First-principles data

formula & system & method & remark & result \\
\hline
a-GaZnO (Ga:Zn = 1:5) & O atom (bonded to 1 Ga and 3 Zn; 3.50 Å from the defect) at interstitial H (charge -1; as a hydroxyl; nearest metals Zn at 2.2 Å, Zn at 2.3 Å, Zn at 2.3 Å, Zn at 2.4 Å and Zn at 2.5 Å) & LAK on r2SCAN geometries & such values missed their lab check; a learned potential made the glass; it may ionize in a larger cell; metals trap two of the electrons, and in HSE06 such forms are almost never as stable as charge +1 & quadrupole coupling C_Q of ¹⁷O -2.43 MHz \\
amorphous Ga-Zn oxide (Ga:Zn = 5:1) & O atom (bonded to 2 Ga and 1 Zn; to 3 Ga and 1 Zn without the defect; 2.33 Å from the defect) at an O vacancy with one H 3.9 Å away (charge -1; as H on metal; the missing O was bonded to 2 Ga and 2 Zn; the metals nearest to the vacant site are Ga at 1.4 Å, Ga at 1.7 Å, Ga at 2.1 Å, Ga at 3.0 Å and Ga at 3.6 Å) & DFT (r2SCAN) & such values missed their lab check; a learned potential made the glass; metals trap two of the electrons & quadrupole coupling C_Q of ¹⁷O 5.22 MHz; field-gradient asymmetry η 0.53 \\
a-InGaO (In:Ga = 3:1) & O atom (bonded to 4 In at 2.12 to 2.26 Å), melt-quench model no. 8, without defects & DFT (r2SCAN) & such values missed their lab check; a learned potential made the glass & quadrupole coupling C_Q of ¹⁷O 2.26 MHz; field-gradient asymmetry η 0.70 \\
amorphous In-Ga-Zn oxide (In:Ga:Zn = 10:1:1) & O atom (bonded to 2 In and 1 Ga; 3.16 Å from the defect) at an O vacancy (charge 0; the missing O was bonded to 3 In and 1 Ga; nearest metals Ga at 1.5 Å, In at 2.2 Å, In at 2.2 Å, In at 2.8 Å and In at 3.6 Å) & DFT (r2SCAN) & such values missed their lab check; a learned potential made the glass; the structure isn't a minimum in HSE06; includes a lasting rearrangement of the glass & quadrupole coupling C_Q of ¹⁷O 5.00 MHz; field-gradient asymmetry η 0.08 \\
a-InZnO (In:Zn = 2:1) & O atom (bonded to 3 In and 1 Zn; 3.60 Å from the defect) at interstitial H (charge -1; as a hydroxyl; nearest metals Zn at 2.4 Å, Zn at 2.7 Å, Zn at 2.7 Å, In at 2.8 Å and In at 2.9 Å) & LAK on r2SCAN geometries & such values missed their lab check; a learned potential made the glass; it may ionize in a larger cell; metals trap two of the electrons, and in HSE06 such forms are almost never as stable as charge +1; includes a lasting rearrangement of the glass; the sign means little, as η is near 1 & quadrupole coupling C_Q of ¹⁷O 2.04 MHz \\
a-GaZnO (Ga:Zn = 1:1) & O atom (bonded to 1 Ga and 2 Zn at 1.81 to 1.96 Å), melt-quench model no. 3, without defects & HSE06 on r2SCAN geometries & such values missed their lab check; a learned potential made the glass & quadrupole coupling C_Q of ¹⁷O 5.12 MHz \\
a-InGaO (In:Ga = 1:2) & O atom (bonded to 2 In and 1 Ga at 1.91 to 2.23 Å), melt-quench model no. 7, without defects & DFT (r2SCAN) & such values missed their lab check; a learned potential made the glass & quadrupole coupling C_Q of ¹⁷O -2.65 MHz; field-gradient asymmetry η 0.71 \\
a-InGaZnO (In:Ga:Zn = 2:1:3) & O atom (neighbours Zn at 1.89 Å (which has 4 O), Zn at 1.92 Å (4 O), In at 2.15 Å (5 O); 3.09 Å from the defect) at an O vacancy holding one H (charge -1; as H on metal; the missing O was bonded to 2 In and 2 Zn; nearest metals In at 2.2 Å, In at 2.3 Å, Zn at 2.4 Å, Ga at 2.9 Å and Zn at 3.0 Å) & DFT (r2SCAN) & such values missed their lab check; a learned potential made the glass; it may ionize in a larger cell; metals trap two of the electrons, and in HSE06 such forms are almost never as stable as charge +1 & quadrupole coupling C_Q of ¹⁷O 5.15 MHz; field-gradient asymmetry η 0.35 \\
a-InGaO (In:Ga = 2:1) & O atom (bonded to 2 In and 1 Ga; 3.09 Å from the defect) at interstitial H (charge +1; as a hydroxyl; nearest metals Ga at 2.4 Å, In at 2.6 Å, Ga at 2.9 Å, In at 2.9 Å and In at 3.1 Å) & LAK on r2SCAN geometries & such values missed their lab check; a learned potential made the glass & quadrupole coupling C_Q of ¹⁷O 4.89 MHz \\
a-InZnO (In:Zn = 1:2) & O atom (bonded to 2 In and 1 Zn; 3.94 Å from the defect) at an O vacancy (charge +2; the missing O was bonded to 2 In and 2 Zn; nearest metals Zn at 2.2 Å, In at 2.5 Å, In at 2.6 Å, Zn at 2.7 Å and Zn at 3.1 Å) & DFT (r2SCAN) & such values missed their lab check; a learned potential made the glass & quadrupole coupling C_Q of ¹⁷O 3.36 MHz; field-gradient asymmetry η 0.14 \\
a-InGaZnO (In:Ga:Zn = 1:4:1) & O atom (bonded to 3 Ga at 1.86 to 1.94 Å), melt-quench model no. 6, without defects & DFT (r2SCAN) & such values missed their lab check; a learned potential made the glass & quadrupole coupling C_Q of ¹⁷O 6.04 MHz; field-gradient asymmetry η 0.38 \\
a-InZnO (In:Zn = 1:1) & O atom (bonded to 2 In and 1 Zn; 3.52 Å from the defect) at an O vacancy holding one H (charge +1; as H on metal; the missing O was bonded to 3 In; nearest metals In at 1.9 Å, In at 2.3 Å, In at 2.6 Å, Zn at 3.3 Å and Zn at 3.3 Å) & HSE06 on r2SCAN geometries & such values missed their lab check; a learned potential made the glass; includes a lasting rearrangement of the glass & quadrupole coupling C_Q of ¹⁷O 5.50 MHz \\
amorphous In2O3 & O atom (bonded to 4 In at 2.10 to 2.32 Å), defect-free, quenched sample 5 & DFT (r2SCAN) & such values missed their lab check; a learned potential made the glass & quadrupole coupling C_Q of ¹⁷O 2.79 MHz; field-gradient asymmetry η 0.47 \\
amorphous In-Ga oxide (In:Ga = 1:5) & O atom (bonded to 3 Ga; 2.48 Å from the defect) at an O vacancy holding one H (charge -1; as H on metal; the missing O was bonded to 1 In and 2 Ga; nearest metals Ga at 1.3 Å, Ga at 1.8 Å, In at 2.4 Å, Ga at 3.1 Å and Ga at 3.6 Å) & HSE06 on r2SCAN geometries & such values missed their lab check; a learned potential made the glass; the structure isn't a minimum in HSE06; it may ionize in a larger cell; metals trap two of the electrons, and in HSE06 such forms are almost never as stable as charge +1 & quadrupole coupling C_Q of ¹⁷O 5.40 MHz \\
a-InGaZnO (In:Ga:Zn = 2:3:1) & O atom (bonded to 2 Ga and 1 Zn; 3.16 Å from the defect) at interstitial H (charge +1; as a hydroxyl; nearest metals Zn at 2.5 Å, In at 2.7 Å, Zn at 2.7 Å, In at 2.8 Å and Ga at 3.1 Å) & LAK on r2SCAN geometries & such values missed their lab check; a learned potential made the glass; includes a lasting rearrangement of the glass & quadrupole coupling C_Q of ¹⁷O 4.20 MHz \\
a-InGaZnO (In:Ga:Zn = 2:1:2) & O atom (neighbours Ga at 1.91 Å (which has 4 O), In at 2.20 Å (5 O), In at 2.30 Å (6 O), In at 2.50 Å (6 O); 2.46 Å from the defect) at an O vacancy holding one H (charge +1; as H on metal; the missing O was bonded to 2 In and 1 Ga; nearest metals In at 2.0 Å, Ga at 2.0 Å, In at 2.1 Å, Ga at 3.2 Å and Zn at 3.6 Å) & HSE06 on r2SCAN geometries & such values missed their lab check; a learned potential made the glass; includes a lasting rearrangement of the glass & quadrupole coupling C_Q of ¹⁷O -2.46 MHz; field-gradient asymmetry η 0.35 \\